Computed values

Crystal & Symmetry & Case & Theory & Remark & Result \\
\hline
p(2×2)-O/Ir(111) (0.25 ML, fcc hollow) & - & B atom (in B2H4; bonded to 2 H and B, and to O and Ir of the surface) of reacted B2H6 (split into B2H4 (on Ir and O) and 2 × H (on Ir)), surface coverage 0.98 nm⁻² & r2SCAN ΔSCF on r2SCAN+rVV10 geometries & its lab check passed, but had no case like this; other products may be lower & BE(B 1s) relative to the Fermi edge with single-line experimental calibration 189.86 eV \\
amorphous In-Ga-Zn oxide (In:Ga:Zn = 1:1:4) & - & Zn atom (bonded to 4 O; 3.84 Å from the defect) at an O vacancy holding two H (charge 0; as two H on metals; the missing O was bonded to 1 Ga and 2 Zn; nearest metals Zn at 1.8 Å, Zn at 1.9 Å, Ga at 2.4 Å, Zn at 3.3 Å and Ga at 3.3 Å) & DFT-r2SCAN & such values missed their lab check; a learned potential made the glass & zinc-67 quadrupolar coupling C_Q 16.2 MHz; EFG tensor asymmetry 0.84 \\
gas-phase reaction GaF2(OH) → GaF(OH) + F & - & - & ωB97M(2)//PBE0-D3(BJ) & not checked against measurements & BDE at 298 K 508.3 kJ/mol \\
Ru & P63/mmc & close-packed steps (A and B in turn) on the (0001) surface, unreconstructed, one layer high, from the vicinal (01-14) surface with terraces 4.7 Å wide, mean of two alternating steps, mean over the Ru atoms with 7 neighbours within 3.15 Å & DFT-PBEsol & - & atomic shift from the bulk-truncated position perpendicular to the vicinal plane (positive toward the vacuum) -0.14 angstrom; average bond length change relative to bulk -2.5 %; εd − EF (occupied states only) -2.58 eV \\
cyclo[CH2CH2CH2CH2CH2] adsorbed on Si-terminated IrSi(011) (axes b < a < c) & - & - & r2SCAN+rVV10//rev-vdW-DF2 & the same calculation in rev-vdW-DF2 missed its lab check & adsorbate binding energy (negative = attractive) -0.56 eV; energy of formation from CH4(g) and H2(g) 3.36 eV \\
freestanding (010)-oriented monoclinic Hf0.5Zr0.5O2 (P21/c) thin film with a thickness of 6 cation layers & - & Hf and Zr ordered on alternate planes, bare slab with its in-plane cell relaxed, areas taken before relaxation & r2SCAN+rVV10 & not checked against measurements & ⟨M–O⟩ bond length of 2-coordinated O at the higher-vacuum-level termination 1.98 angstrom; average net Bader charge of O with 2 cation neighbors at the face with the higher E_vac -1.24 e; ⟨M–O⟩ bond length of 4-coordinated O at the higher-vacuum-level termination 2.22 angstrom; average net Bader charge of O with 4 cation neighbors at the face with the higher E_vac -1.37 e \\
gaseous GeH2(OMe2) & - & name: (dimethyl ether)dihydridogermanium & binary-encounter-Bethe (BEB) theory on Hartree-Fock orbitals with an ωB97M-V threshold & not checked against measurements & electron-impact ionization rate constant (Maxwellian EEDF, Te = 2 eV) 8e-16 m³/s; electron-impact ionization rate constant (Maxwellian EEDF, Te = 3 eV) 4.5e-15 m³/s; electron-impact ionization rate constant (Maxwellian EEDF, Te = 5 eV) 2.2e-14 m³/s; electron-impact ionization rate constant (Maxwellian EEDF, Te = 10 eV) 9.5e-14 m³/s \\
non-crystalline InGaZnO4 formed by cooling at 3 kelvin per picosecond & - & Zn atom (neighbours O at 1.90, 1.95, 2.03 and 2.05 Å; nearest metal In at 2.97 Å; 2.39 Å from the defect) at interstitial H (charge +1; as a hydroxyl; nearest metals Zn at 2.4 Å, Zn at 2.4 Å, In at 2.5 Å, Ga at 2.6 Å and Ga at 2.9 Å) & DFT-r2SCAN & such values missed their lab check; a learned potential made the glass; includes a lasting rearrangement of the glass & zinc-67 quadrupolar coupling C_Q -20.1 MHz; EFG tensor asymmetry 0.37 \\
non-bridging O with a dangling bond, bonded to one Si, near the SiO2/Si(001) interface of model 3 & - & d_int = 5.4 Å (in a-SiO2, from interface #1) & TASK & one site in one model; one charge is only metastable; the same calculation in HSE06 missed its lab check & 0/-1 trap level above the silicon valence band edge -0.59 eV \\
scission of surface-bound CH2C(CH)O into surface-bound CHCO and CH2 on Cu(111) & - & - & harmonic transition-state theory on optB88-vdW//rev-vdW-DF2 & the same calculation in rev-vdW-DF2 missed its lab check on barriers & lg(k_fwd/s⁻¹) at 200 °C 4.3; lg(k_fwd/s⁻¹) at 300 °C 6.0; lg(k_fwd/s⁻¹) at 400 °C 7.3; log10 of the reverse reaction rate per site in s⁻¹ at unit coverages and 300 °C 7.4 \\
zinc-blende SiC & - & Ca incorporated on the Si sublattice & r2SCAN with HSE06 band edges & such peaks were too low in GaN & free-to-bound emission peak (radiative electron capture, initial q = +1) 0.86 eV \\
bixbyite In2O3 & Ia-3 & complex of a F interstitial defect and a H interstitial defect, charge 0, C1 symmetry, local vibrational mode: the highest of 6, mainly a stretch of O-H & PBEsol at r2SCAN's lattice & - & harmonic vibrational wavenumber 3260 cm^-1 \\
reactant complex (RC) for the abstraction Zn(CH3)2(g) + OH(g) → Zn(CH2)(CH3)(g) + H2O(g) & - & spin doublet & ωB97M-V//ωB97X-D3(BJ) & not checked against measurements & enthalpy change from the free reactants at 298 K -128.7 kJ/mol \\
gaseous AlH2(thf) & - & name: dihydrido(tetrahydrofuran)aluminium & ωB97M-V//ωB97X-D3(BJ) & not checked against measurements & AIE 4.86 eV \\
amorphous Al2O3 surface bearing 7.2 OH groups per nm² & - & dicarbonyl(methylcyclopentadienyl)(nitrosyl)molybdenum adsorbed on a full inhibitor layer of (dimethylamino)trimethylsilane (bound by SiMe3(NMe2) + H* → SiC3H9* + C2H7N; 2.7 per nm²), simulation cell cross-section 1.11 nm² & r2SCAN+rVV10 & not checked against measurements; one patch of a glass that a learned potential made; the slab has a lower form & non-dissociative adsorption energy (negative if bound) -0.76 eV \\
B3 AlP & - & Si incorporated on the P sublattice, charge state -1, free-carrier scattering neglected & r2SCAN + T-matrix and Boltzmann transport & this method missed its lab check on dopants that give free carriers; the defect's scattering is probably a little low; the change in the bonds probably reaches beyond the atoms calculated & defect density threshold for 10% suppression of κph at T = 300 K 6.2e+19 per cm³ \\